{"compound": "cubic Ni₃B₄As₄", "space_group": "P4̄3m", "method": "PBE", "magnetic moment [μB/atom]": 0.00}
{"compound": "orthorhombic Re₅FeB₂ (rhenium iron boride)", "space_group": "Amm2", "method": "r2SCAN", "magnetic moment [μB/atom]": 0.00}
{"compound": "orthorhombic Mn₂InO₄ (manganese indium oxide)", "space_group": "Imma", "method": "r²SCAN+rVV10", "magnetic moment [μB/atom]": 0.00}
{"compound": "tetragonal Sr₄Bi₂O (strontium bismuth oxide)", "space_group": "I4/mmm", "method": "r2SCAN", "magnetic moment [μB/atom]": 0.00}
{"compound": "rhombohedral YAc₃Te₆ (yttrium actinium telluride)", "space_group": "R3̄c", "method": "r²SCAN+rVV10", "magnetic moment [μB/atom]": 0.00}
{"compound": "orthorhombic SnO₂ (tin(IV) oxide)", "space_group": "Imm2", "method": "r2SCAN", "magnetic moment [μB/atom]": 0.00}
{"compound": "monoclinic Fe(SeO₄)F", "space_group": "C2/c", "method": "r2SCAN", "magnetic moment [μB/atom]": 0.00}
{"compound": "tetragonal Fe₄NiP (iron nickel phosphide)", "space_group": "P4/mcc", "method": "r2SCAN", "magnetic moment [μB/atom]": 1.86}